Simulation summary

With r2SCAN, we obtain for the (101) surface of tetragonal GaZnZr4 [P4/mcc, No. 124] (4.1 Å film) a γ_surf of 1.7 J/m2.

With PET-OMAD-S (machine-learned potential), we obtain for the point defect Bi_{Ge} (next to 5 Ge, 2 Ta and 3 W) in orthorhombic WTa2Ge6 [C222, No. 21] (1 in 24) a substitution energy E_sub of 2.4 eV.

With HSE06, we obtain for Rb2PdSSe [Imm2] a calculated bandgap of 2.1 eV.

Calculations on the (100) surface of tetragonal Cd4MgS5 [I-4m2, No. 119] (8.2 Å film) with HSE06 yield a calculated bandgap of 2.9 eV.

With r2SCAN+D4, we obtain for the point defect V_{Se}^0 (site 2 of 2) in triclinic AsSeS [P1, No. 1] (36-atom cell) a calculated widest gap in the density of states around E_F of 1.421 eV and a calculated E_LUMO − E_HOMO of 1.421 eV.

Calculations on orthorhombic LiNaC2N2 [Pmc2_1, No. 26] with v2-sregTM (remark: doubtful) yield a m_h* (harmonic average over directions) of 7.511 m0.

With r2SCAN, we obtain for the (101) surface of tetragonal ZnAg4Ca5 [P4/mmm, No. 123] (10.7 Å film) a work function Φ of 3.2 eV.

Calculations on the (010) surface of monoclinic Sn2ZnSr [P2_1/m, No. 11] (11.3 Å film) with BEEF-vdW yield a work function Φ of 4.0 eV.

Calculations on the (010) surface of Sc7Ge2Te2 [Imm2] (13.7 Å film) with PBEsol yield a DOS within ~0.2 eV of E_F of 1.154 states/eV per atom.

Calculations on monoclinic ZrMgLi2Se4 [P2/m, No. 10] with PBEsol yield a compression modulus of 48 GPa.

Calculations on MnGaB [Cmmm] with MACE-MPA-0 (machine-learned potential) (remark: without LO-TO splitting) yield a maximum zone-center phonon frequency (no LO-TO splitting) of 767 cm^-1.

Calculations on Sc5Co2Au [Fmmm] with LDA yield a DOS within ~0.4 eV of E_F of 1.118 states/eV per atom.

With r2SCAN, we obtain for the point defect V_{Si}^0 (site 2 of 3) in tetragonal Ir3MnLa2Si4 [P-4m2, No. 115] (30-atom cell) an average displacement of first-nearest-neighbor atoms away from the defect site of -0.059 angstrom and a maximum host-atom displacement of 0.061 angstrom.

With HSE06, we obtain for the point defect Zn_{Au}^0 (5-fold site) in triclinic Zn7Au4Ca3 [P-1, No. 2] (28-atom cell) a DOS within ~0.4 eV of E_F of 0.350 states/eV per atom.

Calculations on a neutral Se vacancy (next to 2 Ag and 1 Se) in CsAgSe4 [P212121] (24-atom cell, from the pure elements) with HSE06 (remark: doubtful: it includes the strain energy of another functional's geometry) yield a ΔE_f of 0.5 eV.

Calculations on the point defect Zn_{Mn} in Heusler GaMnCo2 (1 in 8) with PBEsol (remark: doubtful) yield a net spin magnetization integrated over the cell of 27.99 μB.

Calculations on the point defect Ta_{V} in L12 Rh3V (1 in 8) with optB88-vdW (remark: doubtful: it includes the strain energy of another functional's geometry) yield a substitution energy E_sub of -0.8 eV.

Calculations on the (010) surface of monoclinic InZnCsP2 [C2/m, No. 12] (4.2 Å film) with PBEsol yield an EA of 2.6 eV.

Calculations on InGa3TeSe2S [Pm] with r2SCAN yield a m_h* (harmonic average over directions) of 0.313 m0.

Calculations on CaPdAl2Si [Fmm2] with LAK yield a calculated bandgap of 0.0 eV.

With r2SCAN+SOC, we obtain for the (110) surface of tetragonal AgPtY2 [P4/mmm, No. 123] (7.4 Å film) a γ_surf of 1.1 J/m2.

Calculations on Li2CaBr4 [C2/m] with PET-MAD-S 1.6+D3(BJ) (machine-learned potential) yield an arithmetic mean of the Voigt and Reuss shear moduli of 6.11 GPa, a Hill-averaged Young's modulus of 16.12 GPa, a ν (Hill average) of 0.321, a polycrystalline longitudinal sound velocity of 2.678 km/s, a polycrystalline transverse sound velocity of 1.376 km/s and a θ_D from the mean sound velocity of 152.1 K.

Calculations on tetragonal InNi2Mg [P4/mmm, No. 123] with r2SCAN yield a DOS within ~0.4 eV of E_F of 0.539 states/eV per atom.

Calculations on the point defect La_{Y} (3-fold site) in rhombohedral Y2PTe [R3m, No. 160] (1 in 14) with LDA yield a DOS within ~0.4 eV of E_F of 0.437 states/eV per atom.